First-principles data

Task: estimate the DFT (PBEsol) result for a free-standing 0.2 nm thick (0001) film of Co in P63/mmc (1 atomic layer) (remark: not checked against measurements).
Answer: energy per atom relative to the bulk crystal at 0 K 1.759 eV per atom and effective surface energy γ_eff at 0 K (excess energy per nominal area) 2.70 J/m^2

Task: estimate the RPBE on rescaled r2SCAN geometries result for a freestanding 1.65-nm-diameter nanowire oriented along the [10-10] direction of hexagonal Os in No. 194 (72 atoms per unit cell) (remark: not checked against measurements).
Answer: energy per atom relative to the bulk crystal at 0 K 0.750 eV per atom and effective surface energy γ_eff at 0 K (excess energy per nominal area) 3.46 J/m^2

Task: estimate the PBEsol on rescaled r2SCAN geometries result for a free-standing 0.27 nm thick (11-20) film of Ru in P63/mmc (2 atomic layers) (remark: not checked against measurements).
Answer: energy per atom relative to the bulk crystal at 0 K 2.036 eV per atom and effective surface energy γ_eff at 0 K (excess energy per nominal area) 3.30 J/m^2

Task: estimate the DFT (PBEsol) result for a freestanding (111) thin film (t = 1.13 nm) of cubic Pt in No. 225 (number of atomic layers N = 5) (remark: not checked against measurements).
Answer: energy per atom relative to the bulk crystal at 0 K 0.309 eV per atom and effective surface energy γ_eff at 0 K (excess energy per nominal area) 1.86 J/m^2

Task: estimate the DFT (r2SCAN) result for a freestanding (111) thin film (t = 1.12 nm) of cubic AlRu in No. 221 (atomic layers: 13, termination: Al on both faces) (remark: not checked against measurements).
Answer: energy per atom relative to the bulk crystal at 0 K (excess atoms referenced to Al metal) 0.297 eV per atom and 0 K surface excess energy per nominal area with a metallic Al reservoir for off-stoichiometric atoms 2.01 J/m^2

Task: estimate the PBEsol on rescaled r2SCAN geometries result for a freestanding (110) thin film (t = 1.98 nm) of tetragonal Al₂Cu in No. 140 (19 atomic layers thick, Al surface and Cu subsurface layers on each side, 0.77 Å apart before relaxation) (remark: not checked against measurements).
Answer: energy per atom relative to the bulk crystal at 0 K (excess atoms referenced to Cu metal) 0.105 eV per atom and 0 K surface excess energy per nominal area with a metallic Cu reservoir for off-stoichiometric atoms 1.15 J/m^2

Q: What does DFT (r2SCAN) give for a freestanding (111) thin film (t = 0.75 nm) of cubic AlMo₃ in No. 223 (atomic layers: 11, termination: Al on both faces) (remark: not checked against measurements)?
A: The energy per atom relative to the bulk crystal at 0 K (excess atoms referenced to Al metal) is 0.751 eV per atom and the 0 K surface excess energy per nominal area with a metallic Al reservoir for off-stoichiometric atoms is 2.98 J/m^2.

Task: estimate the DFT (r2SCAN) result for a free-standing 0.76 nm diameter [001] nanowire of PtSi in Pnma (18 atoms per repeat, as Pt9Si9) (remark: not checked against measurements; partly reconstructed from the ideal cut).
Answer: energy per atom relative to the bulk crystal at 0 K 0.843 eV per atom and effective surface energy γ_eff at 0 K (excess energy per nominal area) 1.71 J/m^2

Task: estimate the RPBE on rescaled r2SCAN geometries result for a freestanding 0.75-nm-diameter nanowire oriented along the [111] direction of cubic CoSi in No. 198 (Co₁₆Si₁₆ per period, 32 atoms in total) (remark: not checked against measurements; partly reconstructed from the ideal cut).
Answer: energy per atom relative to the bulk crystal at 0 K 0.821 eV per atom and effective surface energy γ_eff at 0 K (excess energy per nominal area) 2.27 J/m^2

Q: What does DFT (PBEsol) give for a free-standing 0.55 nm diameter [100] nanowire of CoAl in Pm-3m (6 atoms per repeat, as Al3Co3) (remark: not checked against measurements)?
A: The energy per atom relative to the bulk crystal at 0 K is 1.510 eV per atom and the effective surface energy γ_eff at 0 K (excess energy per nominal area) is 2.97 J/m^2.

Q: What does DFT (r2SCAN) give for a freestanding (100) thin film (t = 1.2 nm) of cubic Al in No. 225 (number of atomic layers N = 6) (remark: not checked against measurements)?
A: The energy per atom relative to the bulk crystal at 0 K is 0.178 eV per atom and the effective surface energy γ_eff at 0 K (excess energy per nominal area) is 1.07 J/m^2.

Task: estimate the RPBE on rescaled r2SCAN geometries result for a freestanding 1.21-nm-diameter nanowire oriented along the [100] direction of cubic Rh in No. 225 (32 atoms per unit cell) (remark: not checked against measurements).
Answer: energy per atom relative to the bulk crystal at 0 K 0.654 eV per atom and effective surface energy γ_eff at 0 K (excess energy per nominal area) 2.25 J/m^2

Q: What does RPBE on rescaled r2SCAN geometries give for a free-standing 1.02 nm diameter [100] nanowire of NbAs in I41md (16 atoms per repeat, as Nb8As8) (remark: not checked against measurements; partly reconstructed from the ideal cut)?
A: The energy per atom relative to the bulk crystal at 0 K is 0.705 eV per atom and the effective surface energy γ_eff at 0 K (excess energy per nominal area) is 1.60 J/m^2.

Q: What does DFT (r2SCAN) give for a freestanding (100) thin film (t = 2.31 nm) of cubic Ir in No. 225 (number of atomic layers N = 12) (remark: not checked against measurements)?
A: The energy per atom relative to the bulk crystal at 0 K is 0.241 eV per atom and the effective surface energy γ_eff at 0 K (excess energy per nominal area) is 3.12 J/m^2.

Q: What does PBEsol on rescaled r2SCAN geometries give for a freestanding (010) thin film (t = 1.17 nm) of orthorhombic NiSi in No. 62 (number of atomic layers N = 7) (remark: not checked against measurements)?
A: The energy per atom relative to the bulk crystal at 0 K is 0.270 eV per atom and the effective surface energy γ_eff at 0 K (excess energy per nominal area) is 2.14 J/m^2.

Task: estimate the RPBE on rescaled r2SCAN geometries result for a free-standing 1.16 nm diameter [110] nanowire of Al3Sc in Pm-3m (36 atoms per repeat, as Al27Sc9) (remark: not checked against measurements).
Answer: energy per atom relative to the bulk crystal at 0 K 0.495 eV per atom and effective surface energy γ_eff at 0 K (excess energy per nominal area) 1.32 J/m^2